Computed values

According to r2SCAN with HSE06 band edges + a polaron self-interaction correction, an Au atom occupying a Zn lattice site in ordered Mg0.25Zn0.75Se (space group #215) (ordered alloy) (remark: spin-orbit coupling matters here, and is left out; less sure for a partly filled d or f shell; may be too deep; the host's gap may be too narrow; this method missed its lab check) has a (−1/0) defect level above the top of the valence band of 1.17 eV and a (−1/0) defect level below the bottom of the conduction band of 1.46 eV. At the rev-vdW-DF2 level, the Nb_Ir defect 0.6 Å beneath the Si-terminated (011) surface of IrSi (shortest axis b, longest axis c) (remark: this method missed its lab check on pure metals) shows a Nb-for-Ir substitution energy vs. solid niobium and iridium of 1.04 eV and a solute segregation energy (zero at the corresponding site 3.5 Å deep, negative where this site is more stable) of 0.37 eV. According to PBEsol, the band of the C-O stretch of O bonded to C and Ir (mixed with the C-C stretch of CH bonded to two C; the higher in wavenumber of 2 such; 2 modes per cell) at the reacting site after the step Si-H* + Ir(acac)3 → Si-Ir(acac)2* + Hacac on H-passivated Si(100)-2×1 surface made up of H–Si–Si–H dimers (1.2 nm² per periodic cell) (remark: the product may have lower forms) has an intensity-weighted centroid of the harmonic frequencies of 1539 cm⁻¹. At the optB86b-vdW level, parallel-aligned 2L GaS under interlayer sliding from AbbA-BccB to AbbA-CaaC stacking (compressed along the stacking direction at 4 GPa, stacking written bottom first, anions in caps) (remark: not checked against measurements) shows a γDW (shear, Frenkel-Kontorova) of 1.223 eV/nm, a tensile domain-wall energy per unit length in the FK model of 1.974 eV/nm and a width of a tensile stacking boundary according to the Frenkel-Kontorova model of 3.87 nm. At the LAK on r2SCAN geometries level, an O atom (bonded to 1 In and 3 Zn; 2.64 Å from the defect) at two interstitial H from a split H2 (charge 0; as one H on metal and a hydroxyl; the metals nearest to either H are Zn at 1.6 Å, Zn at 2.4 Å, Zn at 2.4 Å, Zn at 2.5 Å and In at 2.6 Å) in a-In-Zn-O (cation ratio In:Zn = 1:2) (remark: such values missed their lab check; a learned potential made the glass) shows a C_Q (e²qQ/h) of ¹⁷O of -2.03 MHz. At the B3LYP-D4/C-PCM with 12 explicit outer waters level, the aqueous [Ga(H2PO4)3(H2O)3] complex (octahedral, singlet, ligand bound by 3 phosphoryl O, protonated at phosphoryl O ×6; ligand, in any protonation state: phosphate) shows a Ga–O(ligand phosphoryl) bond distance (mean) of 1.930 Å, a mean Ga–O(water) bond distance of 2.053 Å, a total number of HBs donated to the outer solvating waters of 7 and a number of H-bonds accepted from outer-shell waters of 7. At the ωB97M-V//r2SCAN+rVV10 level, W(CO)6 adsorbed on bare GaAs(110) (coverage 0.74 per nm², intact) (remark: the same calculation in r2SCAN+rVV10 missed its lab check) shows an adsorption energy E_ads (negative = exothermic) of -0.68 eV. According to HISS, O vacancy with 2 added H atoms near the amorphous HfO2/amorphous SiO2 interface (at a depth of 0.8 Å in amorphous SiO2 from interface 1) (remark: one site in one model; a nearby site is lower; a lower state of another sort isn't counted; not checked against measurements) has a binding energy against dissociation into 2 free H atoms (positive = bound), with charge +2 conserved of 6.23 eV. According to transition-state theory on r2SCAN+rVV10, an isolated Ta adatom on Cu(100) under 1.5% biaxial compressive strain (remark: not checked against measurements; functionals disagree on its spin; the prefactor is assumed, and may be tenfold off) has a kex per path, adatom ↔ surface atom (T = 25 °C) of 0.058 s⁻¹, a kex per path, adatom ↔ surface atom (T = 100 °C) of 32 s⁻¹, a kex per path, adatom ↔ surface atom (T = 250 °C) of 43000 s⁻¹ and a kex per path, adatom ↔ surface atom (T = 400 °C) of 2.3e+06 s⁻¹. At the r2SCAN+rVV10 level, ZnO, layered hexagonal, buckling suppressed by constraint, Ti dopant on 4.17% and compensating V_cation on 4.17% of cation sites (stress-free, Zn44Ti2O48 SQS supercell, one configuration) shows a mean atomic charge of Zn from Bader analysis of 1.31 e, a mean atomic charge of Ti from Bader analysis of 2.26 e and a mean atomic charge of O from Bader analysis of -1.30 e. At the PBEsol + harmonic transition-state theory on rescaled r2SCAN geometries and vibrations level, interstitial C (C_i) diffusion in NbN (space group #187) (C sitting on an N site, N displaced, lowest-diffusivity direction, parallel to [001]) (remark: not checked against measurements; most of the impurity would be trapped at vacancies, so a measured diffusivity would be lower) shows a log10 of the diffusion coefficient in m²/s at 100 °C of -47.4, a log10 of the diffusion coefficient in m²/s at 400 °C of -29.4, a log10 of the diffusion coefficient in m²/s at 800 °C of -21.0, a diffusion activation energy Q (from the slope of the Arrhenius plot at 400 °C) of 2.99 eV and a log₁₀[D₀/(m² s⁻¹)] at 400 °C of -7.0. According to r²SCAN, an O atom (bonded to 2 In, 1 Ga and 1 Zn; to 1 In, 1 Ga and 1 Zn without the defect; 3.42 Å from the defect) at interstitial H (charge -1; as a hydroxyl; nearest metals Ga at 2.4 Å, Zn at 2.5 Å, In at 2.6 Å, In at 2.8 Å and In at 2.9 Å) in amorphous In-Ga-Zn oxide (In:Ga:Zn = 3:1:1) (remark: not checked against measurements; a learned potential made the glass; it may ionize in a larger cell; metals trap two of the electrons, and in HSE06 such forms are almost never as stable as charge +1; includes a lasting rearrangement of the glass; without the cell's charged background, about 0.2 eV higher per unit of positive charge; with the core hole its sign may differ) has an initial-state O 1s core-level shift (CLS) from the mean O binding energy in the defect-free film of 0.01 eV and an initial-state ΔBE(O 1s) vs. the same atom without the defect of 0.21 eV. According to PBEsol on r2SCAN geometries, vacancy-mediated Nb diffusion in CuAl2 (space group #140) (Al-site species + V_Al pair, chemical-potential range cut off by elemental precipitation or spontaneous vacancies, stability against other compounds not imposed) (remark: the same calculation in r2SCAN missed its lab check; diffusion in real samples may be far faster) has a Q with thermal equilibrium vacancies (Cu-rich limit) of 1.93 eV and a Q with thermal equilibrium vacancies (Al-rich limit) of 2.19 eV. At the HSE06 level, a W interstitial defect in ordered Ga0.75Al0.25P (space group #215) (ordered alloy) (remark: a lower state may be missing; spin-orbit coupling matters here, and is left out; less sure for a partly filled d or f shell; a charge may not be stable; this method missed its lab check) shows a (+2/+3) defect level above the top of the valence band of 0.06 eV and a (+2/+3) defect level below the bottom of the conduction band of 2.23 eV. According to B3LYP-D4/C-PCM, the aqueous cleavage of the Si-H bond of SiH(GeH3)(OH)-H (a cluster model of SiGe) by water (3 further explicit waters, in pure water, associative path) (remark: this method missed its lab check) has a free-energy increase ΔG at 25 °C between the two states identified by ωB97M-V as setting the barrier of 113.3 kJ mol⁻¹. At the r²SCAN level, an In atom (bonded to 5 O; 2.83 Å from the defect) at an O vacancy (charge +2; the missing O was bonded to 3 In and 1 Zn; nearest metals In at 2.3 Å, In at 2.5 Å, In at 2.6 Å, In at 2.8 Å and Zn at 2.9 Å) in a-In-Zn-O (cation ratio In:Zn = 2:1) (remark: not checked against measurements; a learned potential made the glass; includes a lasting rearrangement of the glass; without the cell's charged background, about 0.2 eV higher per unit of positive charge; with the core hole its sign may differ) shows an initial-state In 1s core-level shift (CLS) from the mean In binding energy in the defect-free film of -0.03 eV and an initial-state ΔBE(In 1s) vs. the same atom without the defect of -0.41 eV. According to r²SCAN, the recoil ejection of Cl from the surface of initially bare TiN(111), ending in Ti, then modified (N replaced by 3 Cl: 3.2 per nm²) (outermost Cl atom with 3 Cl-Ti bonds to the surface, recoil along the outward surface normal, 0.93 nm² cell, 0 K) has a mean length of its Cl–Ti bonds with the surface prior to the kick of 2.46 Å, a net Bader charge of the kicked chlorine atom prior to recoil of -0.67 e and a mean Bader charge on the bonded Ti neighbors before the kick of 1.13 e. At the ωB97X-D3(BJ) level, the protolytic elimination of CH4 from Pt(CH3)Cl(CO)2 + HCl to form PtCl2(CO)2 in the gas phase shows an entropy of reaction at 298 K and 1 bar of -16.0 J/(mol K) and a zero-point energy correction to the reaction enthalpy of 6.9 kJ mol⁻¹. At the r2SCAN ΔSCF on HSE06 geometries level, an In atom (bonded to 6 O at 2.13 to 2.31 Å; bonded to the added O; 0.7 Å into the amorphous InGaZn4O7 from the interface) at interstitial O (charge 0; 1.4 Å into the amorphous Al2O3 from the interface) in a stack of amorphous InGaZn4O7 with an amorphous Al2O3 overlayer (remark: atoms' shifts narrowly missed their lab check; one small model of the interface; includes a wider rearrangement of the stack; atoms move off their sites) shows an In 3d XPS peak shift toward higher binding energy from the average position inside the amorphous InGaZn4O7 before the defect is introduced of 0.40 eV. At the LAK on r2SCAN geometries level, an O atom (bonded to 1 In, 1 Ga and 2 Zn; 2.50 Å from the defect) at an O vacancy holding two H (charge 0; as two H on metals; the missing O was bonded to 1 In, 1 Ga and 2 Zn; nearest metals In at 2.1 Å, Zn at 2.1 Å, Zn at 2.1 Å, Ga at 2.5 Å and Zn at 3.4 Å) in amorphous In-Ga-Zn oxide (In:Ga:Zn = 1:1:2) (remark: such values missed their lab check; a learned potential made the glass) shows a C_Q (e²qQ/h) of ¹⁷O of -2.74 MHz. At the HISS level, interstitial H near the interface of SiO2 on GaN(1-100) (2.1 Å into the amorphous SiO2 from interface 1, bonded to 1 O at charge +1, bonded to 1 Ga at charge -1, Fermi level at the VBM of GaN, against H2 molecules) (remark: one site in one model; its depth differs with its charge; not checked against measurements) shows an E_f (q = -1) of 4.93 eV. According to B2GP-PLYP-D3(BJ)//ωB97X-D3(BJ), the gas-phase dissociative ionization e⁻ + Ga(OH)(Me-amd)2 → Ga(Me-amd)2 + OH⁺ + 2 e⁻ (Me-amd: N,N'-dimethylacetamidinato) (remark: not checked against measurements) has a thermochemical threshold at 0 K of 17.57 eV. According to rev-vdW-DF2, the band of the rock of CH3 bonded to N (mixed with the N-C stretch of CH3 bonded to N; antisymmetric deformation of CH3 bonded to N; the highest in wavenumber of 3 such; one mode per cell) at the reacting site after the step O-Hf(C5H5)(NMe2)2* → O-HfH(C5H5)(NMe2)* + MeN=CH2 (earlier: HfCp(NMe2)3 binds at O-H and loses NMe2 as HNMe2) on α-cristobalite SiO2(101) surface with 4.9 single silanol groups per nm² (1.6 nm² per periodic cell) (remark: not checked against measurements; the product may have lower forms) has an infrared intensity per cell for polarization perpendicular to the surface of 7.4 km/mol. At the LDA + Kubo-Greenwood on PBEsol geometries level, germanium atoms randomly occupying aluminum lattice sites in NiAl (space group #221) (concentration 50% on the aluminum sublattice, 25.0 per 100 sites overall, frozen ions, orientationally averaged) shows a residual (zero-temperature) resistivity of 18.2 μΩ-cm and a specific residual resistivity of the defects ρ0/c of 0.73 μΩ cm per % of sites. At the r2SCAN+rVV10 level, the reaction PH3(g) → PH2* + H* (dissociative adsorption) at two neighbouring top atoms (bare C and bare C) on otherwise hydrogen-covered 4H-SiC(000-1) (in-plane supercell area 0.98 nm²) (remark: this method missed its lab check on barriers; a spin crossing wasn't calculated) shows an activation barrier relative to the adsorbed state of 0.03 eV, an energy of the transition state above the separated reactants of -1.58 eV and a reverse activation energy of 2.32 eV. According to rev-vdW-DF2//r2SCAN+rVV10, the etch step (*Ge)2GeBr2 + H2O(g) → (*Ge)GeBr2(OH) + *GeH (H2O breaking the Ge-Ge back bond; once the site has reacted with 1 Br2) on bromine-passivated Ge(100)-2×1 surface with one bromine atom on each dimer atom (A_cell = 1.28 nm²) (remark: r2SCAN+rVV10 missed its lab check on barriers; a higher saddle may lie on the way; includes the strain of a crowded layer; one ligand starts as a bridge to another atom; other bonds change too; the saddle covers only a later part of the step; the saddle covers only part of the step) has a reverse activation energy of 0.64 eV. According to r²SCAN, interstitial O near the interface of Al2O3 on Ga-terminated GaAs(001) (2.4 Å into the GaAs from interface 2, the lower cation-terminated (001) face of GaAs against Al2O3, bonded to 1 As + 1 Ga at charge 0, bonded to 4 Ga at charge -2) (remark: one site in one model; its depth differs with its charge; the same calculation in HSE06 missed its lab check) has a U_eff (q = -1) of -2.35 eV. At the HISS level, an O vacancy near the interface of HfO2 on Ga-terminated GaAs(001) (0.4 Å into the amorphous HfO2 from interface 2, the lower cation-terminated (001) face of GaAs against HfO2, at a site bonded to 2 Ga + 1 Hf) (remark: one site in one model; a metastable level in HSE06; a lower structure may be missing; the same calculation in HSE06 missed its lab check) shows an ε(+2/+1) − E_VBM, GaAs of 0.57 eV. According to DD-PBE0 on HSE06 geometries, an Y–O defect pair (Y_Al–O_i) in α-Al2O3 (charge +2, spin 1, about C1 symmetry, nucleus: Al with 6 O at 1.80 to 2.04 Å, 3.19 Å from the atom with the most spin) (remark: the isotropic part lacks core polarization) has an isotropic component of the aluminum-27 hyperfine interaction of 6.78 MHz and an axial part b of the aluminum-27 hyperfine interaction (A∥ = A_iso + 2b) of 2.01 MHz. According to PBEsol ΔSCF on r2SCAN+rVV10 geometries, a surface N atom (bonded to 2 H and 2 Si; donating 2 H bonds to O; 1.3 Å below the adsorbate-free surface's top heavy atom) beside intact adsorbed WF6 on (0001) surface of β-Si3N4 with OH and NH coverages of 6.0 and 6.0 nm⁻² (θ = 0.67 nm⁻²) (remark: its lab check passed, but had no case like this; the surface is metastable, as it has a lower form; a bond of the surface opens) has a N 1s BE (vs. E_vac of the adsorbate-free surface, one-point calibration to experiment) of 405.57 eV and a ΔEB(N 1s) relative to the substrate line of 2.65 eV. According to PBEsol + non-self-consistent spin-orbit coupling on rescaled r2SCAN geometries, a freestanding 0.71 nm (111) film of Au (space group #225) (3 atomic layers thick, top surface covered by an ordered hydrogen overlayer at 6.8 atoms nm⁻², T = 300 K, current ∥ [1-21]) (remark: not checked against measurements) has a ballistic conductance per unit width at E − EF = -0.2 eV of 6.77 G₀/nm, a ballistic conductance per unit width at E − EF = -0.1 eV of 7.06 G₀/nm, a ballistic conductance per unit width at E − EF = +0.1 eV of 6.34 G₀/nm and a ballistic conductance per unit width at E − EF = +0.2 eV of 6.20 G₀/nm. At the r2SCAN+rVV10 on rescaled rev-vdW-DF2 geometries level, outward O diffusion at NiSi(010) (Ni/Si termination) (b < a < c setting, least strongly bound atom of a 10.4 nm⁻² O adlayer (6/cell), the rest staying adsorbed, lowest-energy site 2.15–4.3 Å deep → lowest-energy site ≤ 2.15 Å deep) (remark: not checked against measurements) shows a ZPE-uncorrected overall barrier of 0.36 eV.